First-principles data

formula, symmetry, system, functional, remark, result
tetragonal Ba3Mg2Zn, "P4/mmm, tetragonal", "Cd(Zn), 1 in 4", r²SCAN, -, substitutional energy -0.4 eV
tetragonal MgZn2SSe2, "I-4m2, tetragonal", -, GGA-PBEsol, -, volume per atom 22 A^3/atom
cubic ZrRh3B, "Pm-3m, cubic", "Au(Rh), 1 in 24", r2SCAN+rVV10, -, theoretical energy gap between occupied and unoccupied states 0.000 eV
orthorhombic Sr2CdO3, "Immm, orthorhombic", -, sX-LDA, -, conduction-band effective mass 0.33 m₀
Mo4SSe2Te5, P3m1, "neutral Mo vacancy (site 1 of 4), 36-atom cell, from the pure elements", rVV10, -, formation energy E_f 3.0 eV
orthorhombic Ge3C2, "Imm2, orthorhombic", "(110) facet, 11.4 Å film", r²SCAN, -, VBM depth below vacuum 4.8 eV
orthorhombic Mg2Zn5Te7, "Imm2, orthorhombic", "Al(Zn) (site 2 of 3), 1 in 10", r²SCAN, -, lattice parameter a 4.488 Å; cell parameter along the b axis 30.72 Å; lattice parameter c 6.165 Å; mean dopant-site bond length (CN = 4) 2.687 Å; atomic volume change ΔΩ/Ω_0 1.147 %
tetragonal Nb2Ru3Al, "P4/mmm, tetragonal", "(110) facet, 4.4 Å film", WC, -, WF 4.3 eV
rhombohedral LaYBiTe, "R3m, rhombohedral", "(11-20) facet, 9.0 Å film", LDA, -, WF 3.6 eV
orthorhombic La2Pd4Ga3Si, "C222, orthorhombic", "Hg(Ga) (4-fold site), 1 in 9", PET-OMAD-S (machine-learned potential), -, substitutional energy 0.6 eV
monoclinic ordered Zr0.25Ti0.75Ge0.75Si1.25, "P2, monoclinic", "Ga(Ge) (next to 2 Ge, 7 Si, 3 Ti and 2 Zr), 1 in 9", LDA, -, electronic density of states near the Fermi level (within about 0.4 eV) 0.405 states/eV per atom
hexagonal TiCr, "P63/mmc, hexagonal", "vanadium substituting for chromium, 1 in 18", MACE-MPA-0 (machine-learned potential), -, substitutional energy 0.1 eV
orthorhombic Au2Zn3, "Fdd2, orthorhombic", "(100) facet, 9.2 Å film", HSE06, -, electronic density of states near the Fermi level (within about 0.2 eV) 0.264 states/eV per atom
rhombohedral LaScAu4In2, "R-3m, rhombohedral", "Ag(Au) (14-fold site), 1 in 16", GGA-PBEsol, -, substitutional energy 0.5 eV
CdHg3Te4, R3m, "(11-20) surface, 4.6 Å film", r²SCAN, -, EA 3.6 eV
rhombohedral ordered Cd0.6Hg0.4S0.4Te0.6, "R3m, rhombohedral", "(11-20) facet, 8.8 Å film", HSE06, -, theoretical energy gap 1.8 eV
Pt8Cu, I4/mmm, "neutral H interstitial, 27-atom cell, Pt-rich", GGA-PBEsol, -, formation energy E_f 0.3 eV
hexagonal Zr2CoGa3, "P63/mmc, hexagonal", -, GGA-PBEsol, -, electronic density of states near the Fermi level (within about 0.4 eV) 0.935 states/eV per atom; G_VRH 85.32 GPa; VRH Young's modulus 213.8 GPa; single-crystal elastic constant C11 242.9 GPa; single-crystal elastic constant C12 89.86 GPa; single-crystal elastic constant C13 90.36 GPa
MgAg2SnTe2Se2, Fmm2, -, r²SCAN, -, ΔH_mix relative to MgAg2SnTe4 (I-42m) and MgAg2SnSe4 (I-42m) 13.02 meV/atom
tetragonal Y2NbFeSi2, "P-4m2, tetragonal", "Ru(Fe), 1 in 4", GGA-PBEsol, -, electronic density of states near the Fermi level (within about 0.4 eV) 0.872 states/eV per atom; spin polarization P close to the Fermi level -1.00 %; total magnetic moment per cell 2.061 Bohr magnetons; highest spin moment of any atom 1.718 Bohr magnetons
trigonal BaMgO2, "P3121, trigonal", -, r²SCAN, -, theoretical largest eigenvalue gap in the neighborhood of the Fermi level 3.791 eV; theoretical energy gap between occupied and unoccupied states 3.791 eV
tetragonal FePt4Ni3, "I4/mmm, tetragonal", -, GGA-PBEsol, -, wavenumber of the lowest-lying optical phonon at the Brillouin zone centre (negative if imaginary) 84.41 cm^-1
CdZnTe2, P1, "neutral Cd vacancy (site 4 of 4), 32-atom cell, from the pure elements", r2SCAN+D4, doubtful: it includes the strain energy of another functional's geometry, formation energy E_f 2.9 eV
orthorhombic RbAlSe2, "Ama2, orthorhombic", -, AK13, -, conduction-band effective mass 1.40 m₀